Computed values

r²SCAN-D4//ωB97X-D3(BJ) gives the gas-phase dissociative ionization e⁻ + ZnMe2(thf) → ZnMe(thf) + CH3⁺ + 2 e⁻ (thf: tetrahydrofuran) (remark: not checked against measurements) a thermochemical threshold energy at 0 K of 13.12 eV.
ωB97M-V//ωB97X-D3(BJ) predicts that the gas-phase ion-pair formation e⁻ + NHMe → CH2=NH⁺ + H⁻ + e⁻ (parent molecule: methylaminyl radical) (remark: not checked against measurements) has a thermochemical threshold energy at 0 K of 10.37 eV.
r²SCAN-D4//ωB97X-D3(BJ) gives the gas-phase dissociative electron attachment e⁻ + TiH(NHMe)3 → Ti(NHMe)3 + H⁻ (remark: not checked against measurements) a thermochemical threshold energy at 0 K of 2.12 eV.
r²SCAN-D4//ωB97X-D3(BJ) predicts that the gas-phase dissociative electron attachment e⁻ + AlEt2 → AlEt + C2H5⁻ (remark: not checked against measurements) has a thermochemical threshold energy at 0 K of 2.19 eV.
r²SCAN-D4//ωB97X-D3(BJ) gives the gas-phase ion-pair formation e⁻ + SiMe(OEt) → SiMe⁺ + OEt⁻ + e⁻ (remark: not checked against measurements) a thermochemical threshold energy at 0 K of 10.12 eV.
CCSD(T)//ωB97X-D3(BJ) predicts that electron-impact dissociative attachment of RuCl2Br gas forming RuCl2 and Br⁻ (remark: not checked against measurements) has a thermochemical threshold energy at 0 K of -1.38 eV.
B2GP-PLYP-D3(BJ)//ωB97X-D3(BJ) predicts that dissociative electron ionisation of an isolated PHBr2 molecule into PHBr⁺, atomic bromine and 2 outgoing electrons (remark: not checked against measurements) has a thermochemical threshold energy at 0 K of 11.52 eV.
B2GP-PLYP-D3(BJ)//ωB97X-D3(BJ) predicts that the gas-phase dissociative electron attachment e⁻ + Ge(OMe) → Ge + OCH3⁻ (remark: not checked against measurements; an atom's spin-orbit lowering may be too small) has a thermochemical threshold energy at 0 K of 2.24 eV.
ωB97M-V//ωB97X-D3(BJ) gives electron-impact dissociative attachment of SnCl3(OSiH3) gas forming SnCl2(OSiH3) and Cl⁻ (remark: not checked against measurements) a thermochemical threshold energy at 0 K of 0.02 eV.
r²SCAN-D4//ωB97X-D3(BJ) gives the gas-phase dissociative electron attachment e⁻ + IrMe(CO) → Ir(CO)⁻ + CH3 (remark: not checked against measurements) a thermochemical threshold energy at 0 K of 1.08 eV.
PBE0-D3(BJ)//ωB97X-D3(BJ) predicts that the gas-phase dissociative ionization e⁻ + AlPhCl → AlPh⁺ + Cl + 2 e⁻ (remark: not checked against measurements) has a thermochemical threshold energy at 0 K of 11.14 eV.
r²SCAN-D4//ωB97X-D3(BJ) gives electron-impact dissociative attachment of BF2Cl gas forming BFCl and F⁻ (remark: not checked against measurements) a thermochemical threshold energy at 0 K of 3.76 eV.
ωB97M-V//ωB97X-D3(BJ) gives the gas-phase dissociative electron attachment e⁻ + AlMe2(NMe2) → AlMe2⁻ + NMe2 (remark: not checked against measurements) a thermochemical threshold energy at 0 K of 3.22 eV.
CCSD(T)//ωB97X-D3(BJ) predicts that electron-impact dissociative attachment of BF3(NH3) gas forming BF2(NH3) and F⁻ (remark: not checked against measurements) has a thermochemical threshold energy at 0 K of 4.07 eV.
PBE0-D3(BJ)//ωB97X-D3(BJ) gives e + Ru(C2H4)(CO)3 → CO + Ru(C2H4)(CO)2+ + 2e (dissociative ionization, gas phase) (remark: not checked against measurements) a thermochemical threshold energy at 0 K of 8.90 eV.
ωB97M-V//ωB97X-D3(BJ) gives the gas-phase dissociative ionization e⁻ + CoCl2(AsH3) → CoCl2 + AsH3⁺ + 2 e⁻ (remark: not checked against measurements) a thermochemical threshold energy at 0 K of 10.21 eV.